{"compound": "Cl2 Fe1 I2", "space_group": "Cmmm, no. 65", "method": "DFT-HSE06", "largest sphere-integrated Fe moment magnitude [μ_B]": 3.88, "largest sphere-integrated Cl moment magnitude [μ_B]": 0.17}
{"compound": "Al9 Hf2 Rh3", "space_group": "C2/c, no. 15", "method": "DFT-r2SCAN", "formation energy [eV/atom]": -0.80}
{"compound": "Cu1 Dy1 O1 Se1", "space_group": "P4/nmm, no. 129", "method": "DFT-r2SCAN", "second-order elastic constant C11 [GPa]": 196, "second-order elastic constant C12 [GPa]": 55.1, "second-order elastic constant C13 [GPa]": 60.8, "second-order elastic constant C33 [GPa]": 118, "second-order elastic constant C44 [GPa]": 29.0, "second-order elastic constant C66 [GPa]": 50.7}
{"compound": "Pd1 Pt3 Sc2 Si4", "space_group": "P-4m2, no. 115", "method": "DFT-r2SCAN", "remark": "metallic, and in good metals electrons carry most of the heat", "B/G ratio": 5.01, "longitudinal wave speed c_L [km/s]": 4.78, "S-wave velocity V_S [km/s]": 1.90, "mean acoustic wave velocity [km/s]": 2.15, "characteristic Debye temperature Θ [K]": 253, "κ_min [W/m-K]": 0.74}
{"compound": "Nb1 Pt9 Ti2", "space_group": "P4/mmm, no. 123", "method": "DFT-r2SCAN", "size of the Nb NMR quadrupolar coupling C_Q [MHz]": 11.0, "highest Nb NQR frequency [MHz]": 1.83}
{"compound": "Co6 Pt1 Rh1", "space_group": "P-6m2, no. 187", "method": "DFT-r2SCAN", "zz component of the Rh electric-field-gradient tensor in its principal axis system [×10²¹ V/m²]": -0.51, "Rh quadrupolar asymmetry parameter η_Q": 0.00}
{"compound": "Au4 Cu3 Pt1", "space_group": "C2/m, no. 12", "method": "DFT-r2SCAN", "density of states at the Fermi energy [per eV per atom]": 0.30}
{"compound": "Cl3 Lu1", "space_group": "C2/m, no. 12", "method": "DFT-HSE06", "calculated minimum direct band gap [eV]": 6.26, "calculated band gap in the presence of spin-orbit coupling [eV]": 6.13}
{"compound": "F8 Li2 Rb1 Sn1", "space_group": "P-1, no. 2", "method": "DFT-HSE06", "calculated minimum direct band gap [eV]": 4.37, "calculated band gap in the presence of spin-orbit coupling [eV]": 4.37}
{"compound": "B2 Ba2 O6 Sr1", "space_group": "C2/m, no. 12", "method": "DFT-r2SCAN", "per-atom electron population of the occupied Ba(5p) states": 5.9, "occupied Ba 5p band centre relative to the VBM [eV]": -10.77, "per-atom electron population of the occupied B(2p) states": 1.1, "occupied B 2p band centre relative to the VBM [eV]": -3.78, "per-atom electron population of the occupied O(2p) states": 5.1, "occupied O 2p band centre relative to the VBM [eV]": -2.13}
{"compound": "Cs2WI2Cl4", "space_group": "I4/mmm", "method": "r2SCAN+U+rVV10", "size of the Cl NMR quadrupolar coupling C_Q [MHz]": 22.7, "highest Cl NQR frequency [MHz]": 11.9}
{"compound": "Co4 Sn1 Ti3", "space_group": "P4/mmm, no. 123", "method": "DFT-r2SCAN", "calculated energy gap [eV]": 0.00}